Compound  Symmetry  Functional  Computed minimum direct band gap [eV]
tetragonal CuIn3P2Se2  P-4m2  HSE06  0.887